Calculated properties

Formula	Space group	System	Method	Remark	Energy of formation [eV/atom]
LiNi₄Sb₂	#166	-	MACE-MPA-0 (machine-learned potential)	-	-0.20
Ta₃Ir₄Al	#123	-	hybrid DFT (HSE06)	doubtful: it includes the strain energy of another functional's geometry	-0.88
TiNbMo6	P4/mmm	-	DFT (r2SCAN)	-	-0.11
Sc3Zn2In	P4/mmm	-	DFT (LDA)	doubtful: it includes the strain energy of another functional's geometry	-0.45
MgSbS₂I	#12	-	DFT-PBEsol	-	-0.83
NbRh₇	#225	-	MACE-MPA-0 (machine-learned potential)	-	-0.24
TiFe2Zn	P4/mmm	-	DFT-PBEsol	doubtful	-0.14
BaNb₃O₈	#12	-	BEEF-vdW	-	-2.78
Sc₂Ti₂O₇	#227	-	SevenNet-l3i5 (machine-learned potential)	-	-3.18
cubic perovskite CsCdF3	Pm-3m	-	DFT (r2SCAN)	-	-2.73
IrPTe	P21/c	-	revTPSS	-	-0.46
Pb₂S₃	#14	-	SOGGA	doubtful: it includes the strain energy of another functional's geometry	-0.16
La₂Pd₂Cd	#127	-	MACE-MPA-0 (machine-learned potential)	-	-0.78
BaMnSb₂	#129	-	DFT-PBEsol	-	-0.52
C₃H₉ClPb	#11	-	DFT (LDA)	doubtful: it includes the strain energy of another functional's geometry	-0.26
ZrScGa₄	#191	-	r²SCAN-L	doubtful: it includes the strain energy of another functional's geometry	-0.50
Rh₅Zn₄Al	#123	-	r²SCAN+SOC	-	-0.60
Co₄CuIn₃	#123	-	DFT (LDA)	doubtful: it includes the strain energy of another functional's geometry	0.16
Ni₅Sn	#155	FM spin arrangement	DFT-PBEsol	-	-0.09
Pd₅AuBi₄	#71	-	MACE-MPA-0 (machine-learned potential)	-	-0.21
CSi₅	#155	-	PET-OMat-S (machine-learned potential)	-	0.23
Zr₂IrPd₃Si₄	#115	-	DFT-PBEsol	-	-0.85
MgGa₂SnN₄	#25	-	DFT-PBEsol	doubtful: two programs disagree under PBEsol	-0.29
LaSiNbO₆	#163	-	DFT-PBEsol	-	-3.01